r2SCAN predicts that substitutional F on the O site (F_O) in hexagonal GeO2 (q = -1) (remark: such values missed their lab check) has an initial-state O 1s BE shift vs. pristine bulk (one atom at 3.1 Å from the defect center, lower-valued of 2 distinct environments there) of -0.77 eV, an O 1s BE(defective) − BE(pristine), initial state only, single atom, higher-valued of 2 kinds of site at 3.1 Å from the defect centre of -0.61 eV, an initial-state Ge 2p core-level binding energy shift relative to the pristine crystal for an atom 3.1 Å from the defect center of -0.72 eV, an initial-state O 1s BE shift vs. pristine bulk (one atom at 3.2 Å from the defect center, lower-valued of 2 distinct environments there) of -1.34 eV, an O 1s BE(defective) − BE(pristine), initial state only, single atom, higher-valued of 2 kinds of site at 3.2 Å from the defect centre of -0.52 eV and an initial-state O 1s BE shift vs. pristine bulk (one atom at 3.4 Å from the defect center, lower-valued of 2 distinct environments there) of -0.79 eV.

PBE0-D3(BJ)//ωB97X-D3(BJ) gives the gas-phase ion-pair dissociation e⁻ + NFBr2 → NFBr⁺ + Br⁻ + e⁻ (remark: not checked against measurements) a 0 K thermochemical threshold energy of 8.28 eV.

rev-vdW-DF2 gives a bilayer of WSSe (S-W-Se from the bottom) midway between AbA BcB and AbA CaC stacking (site order: bottom to top, uppercase = anion) (remark: not checked against measurements; sensitive to the choice of valence shells) an energy relative to AbA BcB stacking of 19.51 meV per unit cell and a vdW gap d_vdW (atomic plane to atomic plane) of 3.230 Å.

PBEsol on HSE06 geometries predicts that the complex formed by substitutional P on the Si site and substitutional C on the Si site (P_Si–C_Si) in beta-Si3N4 (charge 0, spin 1/2, about C1 symmetry, nucleus: P with 4 N at 1.54 to 1.69 Å, part of the defect, 3.36 Å from the atom with the most spin) (remark: the isotropic part lacks core polarization; in a test radical the isotropic part was over 25% off the all-electron value) has an isotropic hfcc a(³¹P) of 9.76 MHz and an axial hyperfine parameter b of phosphorus-31 (with A∥ = a + 2b) of -1.03 MHz.

r2SCAN+rVV10 predicts that TiCl4 on the bare p(2×2)-reconstructed Ge(100) surface with buckled dimers (adsorbed without dissociation, 0.78/nm²) has a surface deformation energy of 0.36 eV, a ΔE_def of the adsorbate of 1.61 eV, a ΔE_int of the deformed adsorbate and slab of -3.12 eV, a nonlocal dispersion contribution to the adsorption energy of -0.45 eV, a ZPE change on adsorption of 0.01 eV and a harmonic wavenumber of the highest-frequency adsorbate mode of 459 1/cm.

r2SCAN+rVV10//rev-vdW-DF2 predicts that the (010) surface of TiSi2 (Fddd) (outer planes as cut: Si/Si/Ti/Si at depths of 0.0/0.6/1.4/2.1 Å, axes: 4.8 × 8.3 × 8.5 Å) (remark: not checked against measurements) has a work function of 4.47 eV. In experiments on TiSi2 (Fddd), the work function is 3.95 eV.

scalar-relativistic ωB97M-V predicts that an isolated neutral Cu–Hg atom pair (lowest state found, classical two-body scattering using the repulsive portion of V(R), COM collision energy) (remark: not checked against measurements) has a σ_MT(E = 100 eV) of 4.70 Å², a σ_MT(E = 300 eV) of 3.00 Å², a σ_MT(E = 1000 eV) of 1.68 Å² and a σ_MT(E = 3000 eV) of 0.941 Å².

HSE06 gives PtIn (C2/m) (r2SCAN structure, axes b < c < a) an average Fermi velocity of 9.02 ×10⁵ m/s.

ωB97M-V//ωB97X-D3(BJ) predicts that the gas-phase dissociative electron attachment e⁻ + GeMe2Cl → GeMeCl⁻ + CH3 (remark: not checked against measurements) has a 0 K thermochemical threshold energy of 0.69 eV.

HSE06 gives In on Si's site next to a vacancy of Si in diamond cubic Si (Fd-3m) (charge -2, spin 1/2, about C2h symmetry, nucleus: Si with 4 Si at 2.36 to 2.38 Å, 3.94 Å from the atom with the most spin, mean of 4 alike) an integrated spin magnetization in the atom's Voronoi volume of 0.011 electrons, a PAW-sphere s spin population of the atom of 0.001 electrons and a p contribution to the site's PAW-sphere spin magnetisation of 0.004 electrons.

DD-RSH-CAM gives Fe on Ti's site in tetragonal BaTiO3 (P4mm) (remark: the perfect host is probably unstable at 0 K) a shortest Fe–O separation, defect charge -1 of 1.93 Å, a Fe off-site displacement, q = -1 of 0.01 Å, a shortest Fe–O separation, defect charge -2 of 2.09 Å and a Fe off-site displacement, q = -2 of 0.08 Å.

PBE0-D3(BJ)/SMD//B3LYP-D4 gives oxidative attack by aqueous H2O2 on the Ge–H bond of the Ge model cluster GeH(GeH3)(OH)-H (3 additional explicit water molecules, 1 M etchant, single-step oxidation) (remark: this method missed its lab check; the change with temperature is unreliable; B3LYP-D4 and ωB97M-V disagree, so the saddle may be misplaced; ωB97M-V's barriers for Ge and SiGe are far above those from measured etch rates) a log10 k (Eyring, per bond, k in s⁻¹, 80 °C, 1 M etchant) of -6.9.

ωB97X-D3(BJ) predicts that gaseous Rh(N2)⁻ (singlet, anion of: (dinitrogen)rhodium) has a Rh–N distance (center to ligand) of 1.803 Å.

transition-state theory on PBE0-D3(BJ)//ωB97M-V predicts that the gas-phase reaction AlEt2Cl + H2O → AlEt2(OH) + HCl (remark: not checked against measurements; the saddle lies below the separated products; the reactants first form a complex; the barrier from the reactants' complex may be much higher) has a log10 of the pseudo-first-order rate coefficient (s⁻¹) at 200 °C under 100 Pa of the co-reactant of 2.6, a log10 of the pseudo-first-order rate coefficient (s⁻¹) at 300 °C under 100 Pa of the co-reactant of 2.6 and a log10 of the pseudo-first-order rate coefficient (s⁻¹) at 400 °C under 100 Pa of the co-reactant of 2.6.

HSE06 on r2SCAN geometries predicts that an In atom (bonded to 5 O; 3.73 Å from the defect) at interstitial H (charge -1; as H on metal; nearest metals Zn at 1.7 Å, Zn at 1.7 Å, Ga at 2.8 Å, Zn at 3.0 Å and In at 3.1 Å) in non-crystalline In–Ga–Zn oxide with [In]:[Ga]:[Zn] = 5:1:6 (remark: such values missed their lab check, which had only other elements; a learned potential made the glass; usually not the lowest form at this charge) has a ¹¹⁵In NMR quadrupolar coupling parameter C_Q of -285 MHz.

r2SCAN with an RPA correction gives the (111) coherent twin boundary in BAs (#216) (rotation-type twin) (remark: not checked against measurements) a fault energy per unit area of 19.9 mJ/m².